Computed values

[HSE06+D3(BJ)] zirconium triselenide in P21/m: formation energy = -1.27 eV/atom
[SevenNet-l3i5 (machine-learned potential)] Cu1 In1 Zr1 in P63mc (remark: doubtful: it relaxed to a cell whose proportions differ from the given one's by over 8%): formation energy = -0.27 eV/atom
[PET-OMat-S (machine-learned potential)] In2 Na4 P1 Sb1 in Amm2: formation energy = -0.18 eV/atom
[WC] Cl2 P1 Zn2 in C2/m: formation energy = -0.69 eV/atom
[BEEF-vdW] Ca1 In2 Se4 in I422: formation energy = -0.89 eV/atom
[r2SCAN meta-GGA] Mn1 Nb1 Ta1 in Imma: formation energy = 0.06 eV/atom
[SevenNet-0 (machine-learned potential)] In2 Ir2 Mg1 Y1 in P-3m1 (remark: doubtful: it relaxed to a cell whose proportions differ from the given one's by over 8%): formation energy = -0.44 eV/atom
[HSE06 hybrid DFT] Al1 F4 In1 in C2/c (remark: doubtful): formation energy = -3.05 eV/atom
[r²SCAN+D3(BJ)] Al1 Ba1 H1 Sn1 in P3m1: formation energy = -0.62 eV/atom
[r2SCAN meta-GGA] W2GeSi3 in C2: formation energy = -0.04 eV/atom
[MACE-MPA-0 (machine-learned potential)] O7 P4 Pd2 S5 in P1: formation energy = -1.17 eV/atom
[MACE-MPA-0 (machine-learned potential)] Al3 Cu4 Ru1 in P3m1: formation energy = -0.04 eV/atom
[r2SCAN meta-GGA] C3 Nb1 Ti1 W1 in Cm: formation energy = -0.24 eV/atom
[DFT-LDA] Ga1 La1 Si1 in C2/m: formation energy = -0.61 eV/atom
[rev-vdW-DF2] Mg2 S5 Sn3 in R-3m: formation energy = -0.91 eV/atom
[r2SCAN meta-GGA] Ba2GeS4 in P21/m: formation energy = -1.74 eV/atom
[DFT (PBEsol)] Au2 Cd1 Ge1 Se2 Te2 in Fmm2: formation energy = -0.10 eV/atom
[DFT-LDA] Cd5 S4 Se2 Zn1 in Pmm2: formation energy = -0.65 eV/atom
[SCAN+rVV10] Na2ZnGeTe4 in I-4: formation energy = -0.52 eV/atom
[SCAN+rVV10] BaRhGeSi2 in I4mm: formation energy = -0.62 eV/atom
[SCAN+rVV10] Ge1 Si1 Ta4 in I422 (remark: doubtful: it includes the strain energy of another functional's geometry): formation energy = -0.42 eV/atom
[rSCAN] Nb2 Ni1 Pt1 in P4/mmm: formation energy = -0.42 eV/atom
[DFT (PBEsol)] Pb2 Se1 Sn2 Te3 in R3m: formation energy = -0.37 eV/atom
[HSE06 hybrid DFT] Al1 Hf2 in P63/mmc: formation energy = -0.29 eV/atom
[HSE06 hybrid DFT] Mo2 Si2 Ti1 Zr1 in P4mm: formation energy = -0.61 eV/atom
[SCAN] GeTa3C3Sn in Amm2 (remark: doubtful: it includes the strain energy of another functional's geometry): formation energy = 0.36 eV/atom
[r²SCAN+rVV10] TiPd2O6 in P-31m: formation energy = -1.40 eV/atom
[MS2] N4 Ti3 W1 in Pmm2 (remark: doubtful: it includes the strain energy of another functional's geometry): formation energy = -1.33 eV/atom
[HSE06 hybrid DFT] V4Mo3 in R-3m (remark: doubtful: it includes the strain energy of another functional's geometry): formation energy = -0.13 eV/atom
[HSE06 hybrid DFT] Al3 Ga2 O8 in C2/m: formation energy = -2.41 eV/atom
[TPSS] Hf2TaNb5S12 in P1 (remark: doubtful: it includes the strain energy of another functional's geometry): formation energy = -1.12 eV/atom
[r2SCAN meta-GGA] Ge1 S1 Se1 Sn1 in R3m: formation energy = -0.28 eV/atom